Simulation summary

Within r2SCAN, CaTlSbCl6 (P312) is found to have a mean electronic dielectric constant ε_∞ of 3.316, a directionally averaged long-wavelength refractive index of 1.821 and a signed birefringence (n_ε − n_ω) of -0.047.

Ba4Bi3SbO10 (P1) was studied in r2SCAN, where its mean electronic dielectric constant ε_∞ equals 4.659 and its directionally averaged long-wavelength refractive index equals 2.158.

Within r2SCAN, InB4PAs4 (I-4) is found to have a mean electronic dielectric constant ε_∞ of 11.09 and a directionally averaged long-wavelength refractive index of 3.330.

Al2PTaO8 (Cmmm) was studied in LDA (remark: doubtful), where its mean electronic dielectric constant ε_∞ equals 4.382 and its directionally averaged long-wavelength refractive index equals 2.093.

TlIn4Br5 (Immm) was studied in PBEsol (remark: doubtful), where its mean electronic dielectric constant ε_∞ equals 6.916 and its directionally averaged long-wavelength refractive index equals 2.630.

Cs2TaOCl5 (I4mm) was studied in PBEsol, where its mean electronic dielectric constant ε_∞ equals 2.981, its directionally averaged long-wavelength refractive index equals 1.726, its signed birefringence (n_ε − n_ω) equals -0.057 and its lowest q = 0 optical phonon frequency ν_opt (minus sign if imaginary) equals 13.01 1/cm.

Within r2SCAN+D3(BJ), ZnS (P3m1) ((0001) biaxial strain, ε = +1.6%) is found to have a mean electronic dielectric constant ε_∞ of 5.407, a directionally averaged long-wavelength refractive index of 2.325 and a signed birefringence (n_ε − n_ω) of -0.013. Experiment gives unstrained ZnS (cubic, F-43m) an electronic permittivity of 5.13. Experiment gives unstrained ZnS (phase not stated) a refractive index of 2.35 (nominal, over 0.4-20 um). Experiment gives unstrained ZnS (wurtzite, P63mc) a size of the birefringence of 0.004 (single crystal, at 1400 nm).

AuPbTeF (P4/nmm) (6 GPa) was studied in PBEsol (remark: doubtful: two programs disagree under PBEsol), where its mean electronic dielectric constant ε_∞ equals 17.74 and its directionally averaged long-wavelength refractive index equals 4.212.

Within r2SCAN+D3(BJ)-ATM, CaBi2SnO6 (R3) is found to have a mean electronic dielectric constant ε_∞ of 5.036, a directionally averaged long-wavelength refractive index of 2.244 and a signed birefringence (n_ε − n_ω) of -0.060.

Within r2SCAN, ordered Rb0.5K1.5Po (P-4m2) is found to have a mean electronic dielectric constant ε_∞ of 3.560 and a directionally averaged long-wavelength refractive index of 1.887.

Ti4PdPt3Ge4 (P-43m) was studied in r2SCAN (remark: doubtful), where its mean electronic dielectric constant ε_∞ equals 18.04 and its directionally averaged long-wavelength refractive index equals 4.247.

Zn5S3SeTe (Imm2) was studied in EV93, where its mean electronic dielectric constant ε_∞ equals 6.070 and its directionally averaged long-wavelength refractive index equals 2.464.

Ba2MgS2BrCl (I4mm) was studied in r2SCAN, where its mean electronic dielectric constant ε_∞ equals 3.838, its directionally averaged long-wavelength refractive index equals 1.959 and its signed birefringence (n_ε − n_ω) equals -0.046.

CsRb3TeSe (I2_12_12_1) was studied in PBEsol, where its mean electronic dielectric constant ε_∞ equals 3.534 and its directionally averaged long-wavelength refractive index equals 1.880.

Within PBEsol, Mg2LiCuV2O8 (Amm2) is found to have a mean electronic dielectric constant ε_∞ of 4.757 and a directionally averaged long-wavelength refractive index of 2.181.

Within PBEsol, TiSn3O8 (Immm) is found to have a mean electronic dielectric constant ε_∞ of 5.222 and a directionally averaged long-wavelength refractive index of 2.285.

Within r2SCAN, Ba4RhAsBrCl (P2/m) (-1% uniaxial strain along [010]) (remark: doubtful) is found to have a mean electronic dielectric constant ε_∞ of 6.443 and a directionally averaged long-wavelength refractive index of 2.538.

B2PAs (I-42d) (-3% uniaxial strain parallel to [110]) was studied in EV93 (remark: doubtful), where its mean electronic dielectric constant ε_∞ equals 9.406 and its directionally averaged long-wavelength refractive index equals 3.067.

ordered Mg0.8Zn0.2Se (R3m) (1.5 GPa) was studied in r2SCAN+D4, where its mean electronic dielectric constant ε_∞ equals 4.637, its directionally averaged long-wavelength refractive index equals 2.153 and its signed birefringence (n_ε − n_ω) equals -0.031.

AgGaSO5 (C2/c) (on the lattice of AgInSO5) was studied in PBEsol (remark: doubtful), where its mean electronic dielectric constant ε_∞ equals 3.727 and its directionally averaged long-wavelength refractive index equals 1.930.

Within PBEsol, SrInAlTeSe3 (Aem2) is found to have a mean electronic dielectric constant ε_∞ of 7.224 and a directionally averaged long-wavelength refractive index of 2.688.

Within PBEsol, CsLaTe2O8 (P-3m1) is found to have a mean electronic dielectric constant ε_∞ of 2.852, a directionally averaged long-wavelength refractive index of 1.689 and a signed birefringence (n_ε − n_ω) of -0.035.

Within LDA, Lu2Cl3I3 (P-6) is found to have a mean electronic dielectric constant ε_∞ of 4.574 and a directionally averaged long-wavelength refractive index of 2.139.

K2CdThS4 (P2/m) was studied in PBEsol, where its mean electronic dielectric constant ε_∞ equals 5.256 and its directionally averaged long-wavelength refractive index equals 2.293.